Computed values

formula	symmetry	functional	formation energy per atom [eV per atom]
hexagonal gadolinium tantalum oxide GdTa7O19	P-6c2	r2SCAN	-3.2